Within r2SCAN, Li4Pd2GaAl (P-6m2) is found to have a density of 4.428 g/cm³, a mean distance to the nearest neighbour of 2.543 Å, a lattice constant a of 4.315 Å, a lattice constant c of 7.845 Å and a mean distance from the Li site to its 11 nearest neighbours of 2.779 Å.
Within HSE06+D3(BJ), Nb2SnVS8 (Pmm2) is found to have a largest spin moment on one atom of 1.542 μB.
Within MACE-MPA-0 (machine-learned potential), Sn5MgSe6 (#12) (remark: without LO-TO splitting) is found to have a highest zone-center phonon frequency of 166 cm⁻¹.
Ga4Fe (#123) was studied in r2SCAN, where its calculated band gap equals 0.00 eV.
Within evGW0@r²SCAN, C14H12N2Se4 (#2) (at 2 GPa) is found to have a calculated band gap of 1.73 eV.
MnCrW (#74) was studied in r2SCAN, where its formation energy equals 0.25 eV per atom.
Au2Cu7 (#162) was studied in PBEsol, where its volume equals 12.9 Å³ per atom.
molybdenum diphosphide (#12) was studied in r2SCAN, where its shortest distance from Mo to another atom equals 2.472 Å.
Within LDA, Ni3Hf2Y2 (#166) is found to have a calculated band gap of 0.00 eV.
ScGeSbSe4 (R3m) was studied in vdW-DF-C09, where its formation energy equals -0.82 eV per atom.
NiNb2Sb (#11) was studied in r2SCAN, where its elastic Debye temperature equals 297.5 K.
Within r²SCAN+SOC, Ag2Ir2Ca3SrN2 (#53) is found to have a density of states within about 0.4 eV of the Fermi level of 0.377 states/eV per atom and an energy relative to the Fmmm order of -4.244 meV/atom.
Rh2CrCa (#123) (at 9 GPa) was studied in r2SCAN, where its density of states within about 0.2 eV of the Fermi level equals 0.615 states/eV per atom, its mean Fermi velocity equals 4.279 10⁵ m/s, its spin polarisation near the Fermi level equals 28.29 %, its largest spin moment on one atom equals 2.534 μB and its orbital moment of the most magnetic element equals 0.012 μB.
silver antimony sulfide (#141) was studied in LDA, where its energy relative to the C2/c structure equals 29.28 meV/atom.
MnCuZn6 (Fm-3m) was studied in r2SCAN (remark: not the ground state), where its volume equals 13.6 Å³ per atom.
Pb2TiCaO6 (#99) (-0.75% biaxial strain in the (001) plane) was studied in LDA, where its calculated band gap equals 0.50 eV.
B2 VMn was studied in GW (G₀W₀@PBE), where its calculated band gap equals 0.00 eV.
Within HSEsol, ethanedinitrile (#61) (+2% biaxial strain in the (001) plane, other dimensions held) is found to have a calculated smallest direct gap of 6.257 eV.
Within SevenNet-0 (machine-learned potential), Al2FeMn2B2 (#65) (remark: doubtful: it relaxed to a cell whose proportions differ from the given one's by over 8%) is found to have a lowest optical phonon at the zone centre (negative if imaginary) of 127.7 cm⁻¹.
Within PBEsol, RhSrBaGe (#160) (-3% biaxial strain in the (0001) plane, other dimensions held) is found to have a density of states within about 0.2 eV of the Fermi level of 1.069 states/eV per atom, an energy relative to the unstrained cell of 18.91 meV/atom and a mean in-plane stress, positive in tension of -3.132 GPa.
Ag2SiS3 (#14) (+3% biaxial strain in the (001) plane, other dimensions held) was studied in r2SCAN, where its calculated band gap equals 1.84 eV.
Ca2ScAsO6 (Fm-3m) was studied in QSGW, where its calculated band gap equals 7.68 eV.
Within PET-OMat-S (machine-learned potential), Co4Ni (Immm) is found to have a lowest optical phonon at the zone centre (negative if imaginary) of 114.9 cm⁻¹.
Within r2SCAN, BiSnAg2Au (#156) (on the lattice of AuIn2SnBi) is found to have a reflectance at 589 nm of 75.00 %, a refractive index at 589 nm of 1.594, an extinction coefficient at 589 nm of 4.333, a refractive index at 193 nm of 0.698 and an extinction coefficient at 193 nm of 1.485.
AlKTe2 (#84) (+1.5% biaxial strain in the (001) plane) was studied in HSE06, where its lattice constant a equals 8.030 Å, its lattice constant c equals 6.341 Å, its density equals 2.610 g/cm³, its mean distance to the nearest neighbour equals 2.848 Å, its shortest distance from K to its first shell of neighbours equals 3.524 Å and its longest distance from K to its first shell of neighbours equals 4.317 Å.
InAgIrMg (#111) was studied in r2SCAN, where its formation energy equals -0.25 eV per atom.
Within r²SCAN+D3(BJ), C2H2N6O4 (#14) (at 6 GPa) is found to have a lowest optical phonon at the zone centre (negative if imaginary) of 45.45 cm⁻¹.
Zn3Cu4 (#71) (at 7.5 GPa) was studied in HISS, where its calculated band gap equals 0.00 eV.
IrAlO4 (I41md) was studied in MS-B86bl, where its calculated band gap equals 0.00 eV.
Within WC, Sn2Pd3Ag3 (#160) is found to have a volume of 17.0 Å³ per atom.
Within HLE17, ZrP2O6H2 (P-3m1) (+1.6% biaxial strain in the (0001) plane, other dimensions held) (remark: doubtful) is found to have a hole mass (harmonic mean over directions) of 2.540 m_e.
TaHfC2 (#166) (-2% biaxial strain in the (10-10) plane) was studied in PET-OMat-S (machine-learned potential), where its volume equals 11.5 Å³ per atom.